Calculated properties

compound & symmetry & case & method & remark & result \\
\hline
Sc2PBi & P63/mmc & at 2 GPa & HISS & - & D(E) averaged from about 0.2 eV below to about 0.2 eV above E$_F$ 0.194 states/eV per atom \\
BCLi & P$\bar{6}$m2 & - & LDA & - & D(E) averaged from about 0.2 eV below to about 0.2 eV above E$_F$ 0.050 states/eV per atom \\
Au$_2$Cd$_3$ & P$\bar{3}$m1 & - & HSE06 & - & D(E) averaged from about 0.2 eV below to about 0.2 eV above E$_F$ 0.304 states/eV per atom \\
La2AgCd3 & P-6m2 & on the lattice of La2AgIn3 & HISS+SOC & - & D(E) averaged from about 0.2 eV below to about 0.2 eV above E$_F$ 0.880 states/eV per atom \\
IrGe2 & Pnnm & - & PBEsol & - & D(E) averaged from about 0.2 eV below to about 0.2 eV above E$_F$ 0.420 states/eV per atom; isotropic shear modulus μ (Hill approximation) 70.69 GPa; Young's modulus E in the Hill approximation 183.9 GPa; orientationally averaged unscreened plasma frequency 4.943 eV; direction-averaged ρλ 13.20 10⁻¹⁶ Ω m²; ν (Hill average) 0.301 \\
SnGe & P63mc & -0.5% uniaxial strain along [0001] & HSEsol & - & D(E) averaged from about 0.2 eV below to about 0.2 eV above E$_F$ 0.011 states/eV per atom \\
Ti2SSeTe2 & P3m1 & - & HSE06+D3(BJ) & - & D(E) averaged from about 0.2 eV below to about 0.2 eV above E$_F$ 0.276 states/eV per atom \\
TiHf2B6 & P6/mmm & - & r2SCAN & - & D(E) averaged from about 0.2 eV below to about 0.2 eV above E$_F$ 0.113 states/eV per atom \\
NiZn$_3$ & I4/mmm & on the lattice of NiAu3 & PBEsol & - & D(E) averaged from about 0.2 eV below to about 0.2 eV above E$_F$ 0.416 states/eV per atom; mean Fermi velocity ⟨v$_F$⟩ 7.476 10⁵ m/s; maximum atom-resolved spin moment 0.000 μB; orientationally averaged unscreened plasma frequency 6.579 eV; ω$_p$ (basal plane) 6.761 eV; c-axis Drude plasma frequency 6.200 eV \\
Hf$_2$S$_2$SeTe & P3m1 & - & LAK & - & D(E) averaged from about 0.2 eV below to about 0.2 eV above E$_F$ 0.147 states/eV per atom \\
Ga$_5$ZnZr$_2$ & Cmmm & - & HISS+SOC & - & D(E) averaged from about 0.2 eV below to about 0.2 eV above E$_F$ 0.329 states/eV per atom \\
IrPd & P4/mmm & - & vdW-DF & - & D(E) averaged from about 0.2 eV below to about 0.2 eV above E$_F$ 1.370 states/eV per atom; mean Fermi velocity ⟨v$_F$⟩ 3.748 10⁵ m/s; isotropic shear modulus μ (Hill approximation) 89.51 GPa; Young's modulus E in the Hill approximation 236.0 GPa; stiffness matrix element C11 366.4 GPa; stiffness matrix element C12 130.5 GPa \\
AlTa$_8$ & I4/mmm & +0.5% biaxial strain in the (001) plane & r²SCAN+SOC & - & D(E) averaged from about 0.2 eV below to about 0.2 eV above E$_F$ 1.006 states/eV per atom; strain energy 0.683 meV per atom; mean biaxial stress (tension positive) 0.953 GPa \\
Ta2SiC & P63/mmc & - & r2SCAN & - & D(E) averaged from about 0.2 eV below to about 0.2 eV above E$_F$ 0.310 states/eV per atom; isotropic shear modulus μ (Hill approximation) 122.0 GPa; Young's modulus E in the Hill approximation 312.2 GPa; stiffness matrix element C11 326.6 GPa; stiffness matrix element C12 155.2 GPa; stiffness matrix element C13 199.9 GPa \\
In$_2$NbRh$_4$Ta$_3$ & Amm2 & +0.8% biaxial strain in the (010) plane & r²SCAN+rVV10 & - & D(E) averaged from about 0.2 eV below to about 0.2 eV above E$_F$ 0.697 states/eV per atom \\
CaGa$_4$Mg$_2$ & I4/mmm & - & rVV10 & - & D(E) averaged from about 0.2 eV below to about 0.2 eV above E$_F$ 0.467 states/eV per atom \\
La$_2$Sb & P4/nmm & - & r2SCAN & - & D(E) averaged from about 0.2 eV below to about 0.2 eV above E$_F$ 1.012 states/eV per atom; orientationally averaged unscreened plasma frequency 2.711 eV; ω$_p$ (basal plane) 3.021 eV; c-axis Drude plasma frequency 1.945 eV; direction-averaged ρλ 22.01 10⁻¹⁶ Ω m²; basal-plane resistivity scaling figure of merit (ρ$_{0λ}$) 17.81 10⁻¹⁶ Ω m² \\
AsPdRh & P4/nmm & - & LDA & - & D(E) averaged from about 0.2 eV below to about 0.2 eV above E$_F$ 0.141 states/eV per atom \\
BCRh$_6$Y$_2$ & Fm$\bar{3}$m & - & PBEsol+SOC & - & D(E) averaged from about 0.2 eV below to about 0.2 eV above E$_F$ 0.568 states/eV per atom \\
Al$_3$AsInN$_3$ & R3m & -0.75% biaxial strain in the (0001) plane & r2SCAN & - & D(E) averaged from about 0.2 eV below to about 0.2 eV above E$_F$ 0.130 states/eV per atom; strain energy 1.167 meV per atom; mean biaxial stress (tension positive) -1.690 GPa \\
InMg$_2$Y$_3$ & P4/mmm & - & r²SCAN+SOC & - & D(E) averaged from about 0.2 eV below to about 0.2 eV above E$_F$ 0.908 states/eV per atom \\
Li$_3$Zn & P$\bar{6}$m2 & - & HSE06 & - & D(E) averaged from about 0.2 eV below to about 0.2 eV above E$_F$ 0.317 states/eV per atom; mean Fermi velocity ⟨v$_F$⟩ 9.285 10⁵ m/s \\
NiSi & P4/nmm & on the lattice of PdSi & r2SCAN & - & D(E) averaged from about 0.2 eV below to about 0.2 eV above E$_F$ 0.371 states/eV per atom; mean Fermi velocity ⟨v$_F$⟩ 5.250 10⁵ m/s \\
AlBaCuZn & R3m & - & PBEsol+D3(BJ) & - & D(E) averaged from about 0.2 eV below to about 0.2 eV above E$_F$ 0.577 states/eV per atom; mean Fermi velocity ⟨v$_F$⟩ 4.675 10⁵ m/s \\
BaGaGeSr & Amm2 & - & HSE12s & - & D(E) averaged from about 0.2 eV below to about 0.2 eV above E$_F$ 0.399 states/eV per atom; mean Fermi velocity ⟨v$_F$⟩ 3.509 10⁵ m/s \\
CrMo$_2$NbO$_6$ & R3 & on the lattice of VMo2CrO6 & PBEsol & - & D(E) averaged from about 0.2 eV below to about 0.2 eV above E$_F$ 0.377 states/eV per atom; spin polarisation near the Fermi level -0.67 % \\
TaAs & P-6m2 & - & r2SCAN & - & D(E) averaged from about 0.2 eV below to about 0.2 eV above E$_F$ 0.140 states/eV per atom \\
AgSr$_4$ & Pm$\bar{3}$m & - & r2SCAN & doubtful & D(E) averaged from about 0.2 eV below to about 0.2 eV above E$_F$ 1.037 states/eV per atom \\
CoNiPt$_4$ & P4/mmm & +0.75% uniaxial strain along [100] & r2SCAN & - & D(E) averaged from about 0.2 eV below to about 0.2 eV above E$_F$ 0.783 states/eV per atom; spin polarisation near the Fermi level -53.52 %; maximum atom-resolved spin moment 2.236 μB; strain energy 0.841 meV per atom; longitudinal stress in uniaxial tension (+) or compression (−) 2.384 GPa \\
Au$_2$CdSeSnTe$_3$ & Cm & - & vdW-DF3-opt2 & doubtful: the cells may differ in a second way, such as a distortion that only some of them made, so their differences needn't come from the stated change & D(E) averaged from about 0.2 eV below to about 0.2 eV above E$_F$ 0.098 states/eV per atom \\
AuPtTi$_2$ & P4/mmm & on the lattice of Ti2PtPd & LDA (VWN) & - & D(E) averaged from about 0.2 eV below to about 0.2 eV above E$_F$ 1.107 states/eV per atom; mean Fermi velocity ⟨v$_F$⟩ 3.923 10⁵ m/s; maximum atom-resolved spin moment 0.000 μB \\
C49 HfSi$_2$ & Cmcm & - & rev-vdW-DF2 & - & D(E) averaged from about 0.2 eV below to about 0.2 eV above E$_F$ 0.258 states/eV per atom \\